{"formula": "elementary step Rh(C2H4)2(acac)* → Rh(C2H4)2* + acac* over the Rh(111) slab", "case": "acac: acetylacetonate", "xc": "rev-vdW-DF2", "remark": "this method puts whole depositions too far uphill", "reaction energy (each species adsorbed separately) [eV]": 0.00}
{"formula": "one H2 molecule on free-standing monolayer 1H-WS2 with two S vacancies, one in each face and as close as they can be", "case": "dissociated and chemisorbed", "xc": "r2SCAN+rVV10", "remark": "one such state, which may not be the lowest", "distance of its centre of mass from the sheet's mid-plane [Å]": 0.00, "lateral distance of its centre of mass from the defect's centre [Å]": 0.02, "Bader charge of the molecule's atoms together [e]": -0.82, "shortest distance from the molecule's H to the sheet's W [Å]": 1.98, "H-H distance between the molecule's formerly bonded atoms [Å]": 2.012, "largest displacement of an atom of the sheet [Å]": 0.18}
{"formula": "a free-standing (101) film of 6 cation layers cut from tetragonal (P42/nmc) Hf0.5Zr0.5O2", "case": "indexed on a 3.6 × 3.6 × 5.2 Å cell, Hf and Zr in alternate planes, bare, doped with 2 N for O and 1 O vacancy per 45 Å² cell, dopants in the middle layers", "xc": "LDA on r2SCAN+rVV10 geometries", "remark": "not checked against measurements; the doped film is only metastable", "solution energy (taking up NH3 and giving off H2O) [eV per N]": 2.912, "magnitude of the change on doping in the vacuum-level step [eV]": 0.44}
{"formula": "amorphous Al3O3N", "case": "reaction Al-N + H2O → Al-OH + H-N of one molecule with one Al-N bond, mean over 2 typical bonds", "xc": "rev-vdW-DF2 on r2SCAN+rVV10 geometries", "remark": "barely checked against measurements; a learned potential made the glass; probably about 0.2 eV too low, to judge by coupled cluster on molecules; the search is unsure in glasses with a metal; many such bonds gave no path; the molecule may have easier ways to react; at some sites the attacked bond doesn't fully break; at some sites a higher saddle may lie on the way", "transition-state energy (relative to the free gas and the empty glass) [eV]": 1.90}
{"formula": "the reaction CoCl* → Co* + Cl* on Co/Si-terminated CoSi(100)", "xc": "harmonic transition-state theory on RPBE//rev-vdW-DF2", "log10 of the forward rate constant in s⁻¹ (200 °C)": 4.9, "log10 of the forward rate constant in s⁻¹ (300 °C)": 6.3, "log10 of the forward rate constant in s⁻¹ (400 °C)": 7.2, "log10 of the backward rate constant in s⁻¹ (300 °C, per site at unit coverages)": 12.5}
{"formula": "gaseous SiHFClBr", "case": "name: bromochlorofluorosilane", "xc": "ωB97X-D3(BJ)", "Si-H distance [Å]": 1.465, "Si-F distance [Å]": 1.587, "Si-Cl distance [Å]": 2.023, "Si-Br distance [Å]": 2.182, "Br-Si-Cl angle [degrees]": 110, "Br-Si-F angle [degrees]": 108}
{"formula": "In2O3 in the amorphous phase", "case": "O atom (of a hydroxyl; neighbours In at 2.20 Å (which has 5 O), In at 2.24 Å (6 O), In at 2.35 Å (6 O); H at 0.990 Å; 0.99 Å from the defect) at interstitial H (charge -1; as a hydroxyl; nearest metals In at 2.6 Å, In at 2.7 Å, In at 2.8 Å, In at 2.9 Å and In at 3.0 Å)", "xc": "r2SCAN ΔSCF", "remark": "a learned potential made the glass; metals trap two of the electrons, and in HSE06 such forms are almost never as stable as charge +1; includes a lasting rearrangement of the glass; without the cell's charged background, about 0.2 eV higher per unit of positive charge", "core-level O 1s binding-energy shift (relative to its element's mean in the defect-free film) [eV]": 1.46}
{"formula": "ZnF2(110) with one added ZnF2 unit", "case": "reaction Zn* + 2 F* + 2 Hhfac(g) → Zn(hfac)2(g) + 2 HF(g) at the added Zn atom (originally bonded to 5 F), 1.65 nm² supercell", "xc": "HSE06-D3(BJ)//r2SCAN+rVV10", "remark": "r2SCAN+rVV10 missed its lab check on which materials etch; a structure isn't fully relaxed", "overall reaction energy per atom removed [eV]": 0.85}
{"formula": "clean Ru(0001) surface", "case": "inhibitor layer of dichlorodimethylsilane (bound by SiMe2Cl2 → SiC2H5Cl2* + ½ H2), surface cell area 1.57 nm²", "xc": "RPBE//r2SCAN+rVV10", "remark": "r2SCAN+rVV10 missed its lab check on layers' densities and losses; a molecule has in effect broken", "reaction energy per added molecule (from 0.6 to 1.3 per nm²) [eV]": 0.35, "reaction energy per added molecule (from 1.3 to 1.9 per nm²) [eV]": 1.23}
{"formula": "CH3Cl* → CH3* + Cl* on the Si-terminated C54-TiSi2(111) surface", "xc": "RPBE//rev-vdW-DF2", "remark": "the reactant is unbound in this method, so this means little", "activation barrier from the adsorbed reactant [eV]": 0.91}
{"formula": "a-HfO2/a-InGa3Zn2O8 interface with a nearby oxygen vacancy", "case": "within a-HfO2, 1.0 Å beyond interface 1, first shell of 3 Hf", "xc": "HSE06", "remark": "one site in one model; shallow levels aren't counted; includes a wider rearrangement of the stack; a lower structure may be missing", "stable charge across the gap of amorphous InGa3Zn2O8 [e]": 2}
{"formula": "clean Mo(110) surface", "case": "C atom (bonded to 3 H and C; one of 4 alike) of intact adsorbed SiH3(NiPr2), surface concentration Γ = 0.89 nm⁻²", "xc": "r2SCAN ΔSCF on r2SCAN+rVV10 geometries", "remark": "not checked against measurements; at best metastable, as a reacted form is lower", "core-level C 1s binding-energy shift (relative to C bonded to 3 H and C in gaseous SiH3(NiPr2), after adding the adsorbate-free surface's work function) [eV]": -0.68, "initial-state part of the C 1s shift (relative to C bonded to 3 H and C in gaseous SiH3(NiPr2), after adding the adsorbate-free surface's work function) [eV]": 1.22, "final-state (screening) part of the C 1s shift (relative to C bonded to 3 H and C in gaseous SiH3(NiPr2), after adding the adsorbate-free surface's work function) [eV]": -1.90}
{"formula": "amorphous SiO2 surface bearing 4.1 OH groups per nm²", "case": "Si(NCO)4 adsorbed, surface cell area 1.45 nm²", "xc": "HSE06-D3(BJ)//r2SCAN+rVV10", "remark": "not checked against measurements; one patch of a glass that a learned potential made; the reference surface relaxed to a lower form; the slab has a lower form", "molecular adsorption energy (negative if bound) [eV]": -1.20}
{"formula": "Au_3 on monolayer h-BN", "case": "unreacted with the surface", "xc": "PBEsol", "remark": "the same calculation in r2SCAN+rVV10 missed its lab check; the flat form may be barely stable, or a saddle; the flat form isn't level", "energy of the heaped or upright form less the flat-lying form [eV]": -0.50}
{"formula": "second transition state in the aqueous cleavage of the Si-N bond of Si(OH)3-NH2 (a cluster model of silicon nitride) by OH⁻ with N(CH3)4⁺", "case": "3 further explicit waters, etchant at 1 mol/L, its parts already together, associative path; at this point: H transfer", "xc": "ωB97M-V/SMD//B3LYP-D4", "Si-N Wiberg bond order (bond to the leaving group)": 0.55, "intrinsic atomic orbital charge on the central Si [e]": 1.83, "intrinsic atomic orbital charge on the leaving N [e]": -0.91}
{"formula": "amorphous InGaO_x (In/Ga = 1/5)", "case": "Ga atom (neighbours O at 1.94, 1.96, 1.99 and 1.99 Å; H at 1.60 Å; nearest metal Ga at 2.96 Å; 1.6 Å from the defect) at interstitial H (charge -1; as H on metal; nearest metals Ga at 1.6 Å, In at 2.5 Å, Ga at 3.0 Å, Ga at 3.2 Å and Ga at 3.5 Å)", "xc": "LAK ΔSCF on r2SCAN geometries", "remark": "not checked against measurements; a learned potential made the glass; usually not the lowest form at this charge; without the cell's charged background, about 0.2 eV higher per unit of positive charge", "core-level Ga 2p binding-energy shift (relative to its element's mean in the defect-free film) [eV]": -0.56}
{"formula": "gas-phase reaction TeH(NMe2) → TeH2 + MeN=CH2", "xc": "CCSD(T)//PBE0-D3(BJ)", "remark": "not checked against measurements", "reaction enthalpy at 298 K [kJ/mol]": 38.8}
{"formula": "TaSi2", "sg": "P6_222", "case": "vacancy-assisted germanium migration, on the Si sublattice, in a pair with one Si vacancy", "xc": "r²SCAN", "remark": "this method missed its lab check", "activation energy of diffusion at a fixed vacancy concentration [eV]": 0.68}
{"formula": "Si(111) capped by a monolayer of F, one on each topmost Si", "case": "etch step (*Si)3Si• + CH2F2(g) → (*Si)3SiF + CH2F(g) (the dangling bond taking F from CH2F2), 1.15 nm² supercell", "xc": "r2SCAN+rVV10", "zero-point correction to the adsorption energy before reaction [eV]": 0.02, "zero-point correction to the reaction energy (from the separated reactants to the separated products) [eV]": -0.14}
{"formula": "the reaction 15 Ni2Si(s) + Ni(iPr-amd)2(g) → Ni31Si12(s) + Si3N4(s) + 15/2 C(s) + 17/2 CH4(g)", "case": "iPr-amd: N,N'-diisopropylacetamidinate", "xc": "rev-vdW-DF2", "remark": "this method missed its lab check, putting depositions too far uphill", "electronic reaction energy [eV]": -9.05, "reaction free energy with each gas at 1 bar (200 °C) [eV]": -14.15, "reaction free energy with each gas at 1 bar (300 °C) [eV]": -15.05, "reaction free energy with each gas at 1 bar (400 °C) [eV]": -15.93}
{"formula": "a shorted capacitor of polar (Pca21) Hf0.5Zr0.5O2 (111) between Ru(0001) electrodes", "case": "6 cation planes thick, ordered alloy, hcp Ru strained to fit the film, abrupt single-domain model, polarization counted from cubic fluorite, with Si in place of all the outermost cations at its top interface, at the top electrode", "xc": "PBEsol with a finer k-mesh on r2SCAN+rVV10 geometries", "remark": "the same calculation in r2SCAN+rVV10 missed its lab check; includes any change in the interface's bonding", "change in the electron barrier on polarization switching (pointing away from the electrode minus toward it) [eV]": -0.61}
{"formula": "gaseous ClCN", "case": "name: cyanogen chloride", "xc": "binary-encounter-Bethe (BEB) theory on Hartree-Fock orbitals with an ωB97M-V threshold", "remark": "not checked against measurements", "electron energy at the peak of the ionization cross section [eV]": 81}
{"formula": "the gas-phase ion-pair formation e⁻ + VCl3(NMe2) → VCl2(NMe2)⁺ + Cl⁻ + e⁻", "xc": "ωB97M-V//ωB97X-D3(BJ)", "remark": "not checked against measurements; spin-contaminated", "thermochemical threshold energy at 0 K [eV]": 7.78}
{"formula": "Co-doped polar orthorhombic ZrO2 (Pca2₁) with Co on 3.12% of cation sites and charge-compensating vacancies on 1.56% of O sites", "case": "unstressed, disorder represented by a single Zr31CoO63 quasirandom cell", "xc": "HSE06", "remark": "not checked against measurements", "calculated band gap (counting any defect levels) [eV]": 4.4}
{"formula": "Ir(cyclo[C(CHCH3)CHCHCHCH]) adsorbed on Al/Ir-terminated IrAl(110)", "xc": "rev-vdW-DF2", "net Bader charge on the adsorbate [e]": -0.87, "work function change on adsorption (one adsorbate per 1.02 nm²) [eV]": -1.16, "highest harmonic wavenumber of the adsorbate [cm-1]": 3079}
{"formula": "monoclinic ZrO2", "sg": "P21/c", "case": "Te on O's site, on the O site with 4 Zr neighbours at a mean 2.21 Å, net spin 0 μB at charge +4 and 1 μB at charge +3", "xc": "HSE06", "remark": "it has rearranged away from the named sites; one charge is never the lowest (negative U); an unsure charge correction; such energies were too low in their lab check", "vertical emission energy if radiative (electron capture at charge +4) [eV]": 0.91, "vertical photoionization energy (electron release from charge +3) [eV]": 3.74}
{"formula": "breaking of the silicon-silicon bond in Si(OH)F2-SiH3 (a molecular model of silicon) by the HF2⁻ ion in water", "case": "3 extra explicit H2O, [etchant] = 1 M, associative pathway", "xc": "PBE0-D3(BJ)/SMD//B3LYP-D4", "remark": "this method missed its lab check; in ωB97M-V/SMD it lies below a neighboring minimum, so is no barrier from that side", "Gibbs energy of the fourth transition state relative to the separated reactants (H transfer, 25 °C) [kJ/mol]": 30.1, "Gibbs energy of the fifth transition state relative to the separated reactants (2 H transfers, 25 °C) [kJ/mol]": 28.4}
{"formula": "gas-phase dissociative ionization e⁻ + Ru(allyl)(CO)3 → Ru(allyl)(CO)2⁺ + CO + 2 e⁻", "xc": "ωB97M-V//ωB97X-D3(BJ)", "remark": "not checked against measurements; far from the other functionals", "thermochemical threshold energy at 0 K [eV]": 8.22}
{"formula": "gas-phase reaction SiH3(NiPr2) + H2O → SiH3(OH) + HNiPr2", "xc": "CCSD(T)//PBE0-D3(BJ)", "remark": "not checked against measurements", "reaction enthalpy at 298 K [kJ/mol]": -45.0}
{"formula": "Ga2O3 glass", "case": "reaction Ga-O + H2O → Ga-OH + H-O of one molecule with one Ga-O bond, single typical site: bond length 1.82 Å, Ga under attack with 4 O neighbors, departing O with 3 Ga neighbors and angles to the bond of 119° and 133°", "xc": "rev-vdW-DF2 on r2SCAN+rVV10 geometries", "remark": "the same calculation in r2SCAN+rVV10 missed its lab check on reaction energies; a learned potential made the glass; other bonds change too; the search is unsure in glasses with a metal; the attacked bond doesn't fully break", "reaction energy (from the free gas and the empty glass, negative if favourable) [eV]": -0.12}
{"formula": "amorphous In2O3 with one added Mo atom", "case": "q = +6, cell-to-cell mean", "xc": "r²SCAN", "remark": "a learned potential made the glass", "Bader charge of Mo (at the start of migration) [e]": 2.81, "net spin moment (at the start of migration) [μB]": 0, "distance from Mo to its nearest atom (at the start of migration) [Å]": 1.77, "strain energy of the glass (at the start of migration) [eV]": 11.17}
{"formula": "gaseous Hf(NMe2)3(NC4H8)", "case": "NC4H8: pyrrolidino", "xc": "PBE0-D3(BJ)", "shortest Hf-N distance (centre to ligand) [Å]": 2.032, "longest Hf-N distance (centre to ligand) [Å]": 2.039, "intrinsic atomic orbital charge on the central Hf [e]": 1.37, "Bader charge on the central Hf [e]": 2.45}